First-principles data

Crystal & Space group & Case & Method & Remark & Result & experiment \\
\hline
Mn$_3$Fe$_4$ & C2/m, #12 & - & r2SCAN meta-GGA & - & net moment 3.1 μB per atom & - \\
Se & Pm$\bar{3}$m, #221 & (111)-oriented surface, slab thickness = 9.7 Å & HSE06 hybrid DFT & - & electron affinity 6.1 eV & Se (hexagonal, P3121): electron affinity = 4.73 eV \\
HfZr$_2$PtAu$_2$Al$_3$ & Amm2, #38 & - & DFT (PBEsol) & - & density of states within about 0.4 eV of the Fermi level 0.430 states/eV per atom & - \\
MnCo$_2$Ge & P4/mmm, #123 & Si-on-Ge substitution, 25% Si doping & PBEsol+DMFT & - & largest lasting moment of a d shell in the paramagnet 3.330 μB; largest instantaneous moment of a d shell 3.523 μB & - \\
chalcopyrite AgAlSe2 & I-42d & Pb substituting for Al, 1 in 10 & DFT (PBEsol) & - & substitution energy 2.1 eV & - \\
PuRh$_2$Si$_2$ & I4/mmm, #139 & - & DFT (PBEsol) & not the ground state & density of states within about 0.4 eV of the Fermi level 1.544 states/eV per atom; spin polarisation near the Fermi level 70.62 %; largest spin moment on one atom 4.853 μB & - \\
Ti$_4$RuAlN$_2$ & P$\bar{6}$m2, #187 & (11$\bar{2}$0)-oriented surface, slab thickness = 5.9 Å & r2SCAN meta-GGA & - & density of states within about 0.2 eV of the Fermi level 0.595 states/eV per atom & - \\
Ni6In2BiSb & P-6m2 & neutral Sb-on-In antisite, 30-atom cell, from the pure elements & DFT (PBEsol) & - & defect formation energy -0.4 eV & - \\
Ga3AlN2As2 & Cm & (010) surface, 3.5 Å film & r2SCAN meta-GGA & - & surface energy 0.1 J/m² & - \\
MgGeN$_2$ & I$\bar{4}$2d, #122 & S-on-N substitution, 1/20 substitution & r2SCAN meta-GGA & - & lattice constant a 4.731 Å; lattice constant c 8.714 Å; mean distance from the doped site to its 4 nearest neighbours 2.328 Å; change in volume per atom 4.006 % & - \\
MgPt$_5$Ag$_2$ & I4/mmm, #139 & (100)-oriented surface, slab thickness = 9.8 Å & r2SCAN+SOC & doubtful: it includes the strain energy of another functional's geometry & surface energy 1.7 J/m² & - \\
VPd$_3$ & P6$_3$/mmc, #194 & (0001)-oriented surface, slab thickness = 4.4 Å & PBEsol+SOC & - & density of states within about 0.2 eV of the Fermi level 1.255 states/eV per atom; largest spin moment on one atom 1.405 μB; largest orbital moment on one atom, in size 0.026 μB & - \\
Cu3Au-type CrPt$_3$ & - & (111)-oriented surface, slab thickness = 8.9 Å & HSE06 hybrid DFT & doubtful & density of states within about 0.2 eV of the Fermi level 0.666 states/eV per atom & - \\
Ca$_4$Pt$_3$ & R$\bar{3}$m, #166 & (0001)-oriented surface, slab thickness = 7.9 Å & DFT (PBEsol) & - & density of states within about 0.2 eV of the Fermi level 0.275 states/eV per atom & - \\
VOF & P41212 & - & r2SCAN meta-GGA & - & largest spin moment on one atom 1.645 μB & - \\
Mg$_2$Cd$_2$HgS$_5$ & P1, #1 & Cu-on-Mg substitution (site 2 of 2), 1/6 substitution & RS-DDH & - & net spin moment of the cell 1 μB & - \\